PBEsol predicts that ZrCo3B2 (P6/mmm) (keeping the GdCo3B2 lattice) has an average DOS within approximately ±0.2 eV of the Fermi level of 0.562 states/eV per atom and a largest atomic spin magnetic moment of 0.000 μB.
LDA predicts that In2BiF (P4/nmm) has an average DOS within approximately ±0.2 eV of the Fermi level of 0.273 states/eV per atom.